{"formula": "SrZrO3", "sg": "C2/c", "case": "(001) surface, 11.1 Å film", "xc": "optB86b-vdW", "electron affinity [eV]": 2.12}
{"formula": "Na5GaGe2 (sodium gallium germanide)", "sg": "#11", "case": "(0 0 1) surface plane, 8.1 Å thick film", "xc": "HSE06", "calculated smallest direct gap [eV]": 0.588}
{"formula": "Fe2O3 (iron oxide)", "sg": "#167", "case": "O-site F (FO), with 4.17% fluorine", "xc": "r2SCAN+rVV10", "density of states within about 0.4 eV of the Fermi level [states/eV per atom]": 0.285, "spin polarisation near the Fermi level [%]": -90.45, "largest spin moment on one atom [μB]": 4.056}
{"formula": "Cu2SiS3", "sg": "#8", "case": "S-site As (AsS) (next to 3 Cu and 1 Si), substituted fraction x = 1/18", "xc": "r2SCAN+rVV10", "calculated widest gap near the Fermi level [eV]": 1.215, "calculated gap between filled and empty levels [eV]": 0.000, "experiment": "undoped Cu2SiS3 (phase not stated): band gap 2.56 eV"}
{"formula": "Ti5Pd intermetallic", "sg": "#65", "case": "(1 0 0) surface plane, 8.7 Å thick film", "xc": "MEAM (force field)", "surface energy [J/m2]": 2.63}
{"formula": "Sn3S4Se2", "sg": "#12", "case": "nanosheet, number of layers: 1", "xc": "HSE06@PBE", "ionization energy [eV]": 6.66}
{"formula": "Nb4AuAlC2 (niobium gold aluminum carbide)", "sg": "#187", "xc": "r2SCAN", "volume [Å³/atom]": 14.8}
{"formula": "Sr4RhAg2", "sg": "C2/m", "xc": "HSE06", "density of states within about 0.2 eV of the Fermi level [states/eV per atom]": 0.512}
{"formula": "Ag3Cu2 intermetallic", "sg": "#129", "case": "(1 0 1) surface plane, 5.6 Å thick film", "xc": "HSE12", "remark": "doubtful", "work function [eV]": 4.26}
{"formula": "TiMoN2", "sg": "P63/mmc", "case": "W substituting for Mo, 1 in 8", "xc": "AM05", "remark": "doubtful: it includes the strain energy of another functional's geometry", "substitution energy [eV]": 0.09}
{"formula": "YGeBi", "sg": "Cmcm", "case": "(001) surface, 10.4 Å film", "xc": "vdW-DF-cx", "remark": "doubtful: it includes the strain energy of another functional's geometry", "surface energy [J/m2]": 0.88}
{"formula": "1T-HfTe2", "sg": "#164", "case": "Te-site As (AsTe), substituted fraction x = 1/18", "xc": "HSE06+D3(BJ)", "substitution energy [eV]": 0.87}
{"formula": "WMoRu6 intermetallic", "sg": "#164", "xc": "r2SCAN", "lattice constant a [Å]": 5.464, "lattice constant c [Å]": 8.668, "density [g/cm³]": 13.13, "mean distance to the nearest neighbour [Å]": 2.677, "shortest distance between two atoms [Å]": 2.676}
{"formula": "MgIr4Zn2Ga intermetallic", "sg": "#123", "case": "neutral Ga antisite on the Zn site (GaZn) (site 2 of 2), periodic cell with 32 atoms", "xc": "LDA", "density of states within about 0.4 eV of the Fermi level [states/eV per atom]": 0.521}
{"formula": "Cd4HgSeTe4", "sg": "Imm2", "case": "(100) surface, 9.1 Å film", "xc": "HSEsol", "calculated band gap [eV]": 1.88}
{"formula": "SnTeS4", "sg": "#31", "case": "nanosheet, number of layers: 1", "xc": "PBEsol+D3(BJ)", "calculated smallest direct gap [eV]": 1.135}